DFT results

## monoclinic NaCu₃F₈ (C2/m, #12)
hybrid DFT (HSE06) results
computed band gap: 1.9 eV

## ZrCoSi (Cmcm)
DFT (r2SCAN) results
remark: The state that began with all its spins parallel has lost its moments, and lies 4.2 meV per spin above this order in r2SCAN, which is far less than parallel spins do in the model. So its spins don't follow the model, and none of these values can be relied on
mean spins with what they induce (Co): 0.37 μB

## orthorhombic Cu₂CdSiTe₂S₂ (Fmm2, #42)
DFT (r2SCAN) results
rms displacement at 298 K (Cu, a): 0.134 Å
rms displacement at 298 K (Cu, b): 0.137 Å
rms displacement at 298 K (Cu, c): 0.138 Å
rms displacement at 298 K (Cd, a): 0.144 Å
rms displacement at 298 K (Cd, b): 0.124 Å
rms displacement at 298 K (Cd, c): 0.142 Å

## KInSe (Cmcm)
r2SCAN+rVV10 shifted to the HSE06 gap results
computed onset above band gap: 0.08 eV
direct absorption at 589 nm: 20 per μm

## monoclinic Fr₄RhO₄ (C2/m, #12)
r2SCAN+SOC results
orbital moments (spins along [−0.79 0 1], Rh): 0.003 μB
orbital moments (spins along [−0.79 0 1], O): 0.010 μB
orbital moments (spins along [0.57 0 1], Rh): 0.103 μB
orbital moments (spins along [0.57 0 1], O): 0.000 μB

## rhombohedral Ba₂LaSbO₆ (R-3, #148), antisite La on the Ba sublattice, in the growth that favours it most
r2SCAN with HSE06 band edges results
remark: further charges may be stable
formation energy with Fermi level in mid gap: 0.69 eV

## Ir3S8 (R-3)
DFT (r2SCAN) results
field gradient Vzz (Ir): -3.95 ×10²¹ V/m²
field gradient's asymmetry (Ir): 0.82
quadrupole coupling size (Ir): 78.0 MHz
highest NQR line (Ir): 43.1 MHz

## scheelite scandium orthovanadate, O-site Cl, in the growth that favours it most
r2SCAN with HSE06 band edges results
formation energy with Fermi level in mid gap: 1.25 eV

## tetragonal KBa₂CeF₈ (I-4m2, #119)
hybrid DFT (HSE06) results
computed least direct gap: 4.78 eV

## tetragonal LaOs₂Si₂ (I4/mmm, #139)
DFT (r2SCAN) results
quadrupole coupling size (Os): 420 MHz
highest NQR line (Os): 210 MHz

## Hf4FeCo (I422)
r2SCAN+SOC results
magnetic anisotropy constant: 0.048 MJ/m³
magnetic anisotropy energy: 0.016 meV per magnetic atom

## orthorhombic Y₃IrPdAl₂Sn₂ (Amm2, #38), 193Ir Mössbauer spectrum
DFT (r2SCAN) results
quadrupole splitting (Ir): 4.32 mm/s
field gradient Vzz (Ir): 27.4 ×10²¹ V/m²
field gradient's asymmetry (Ir): 0.36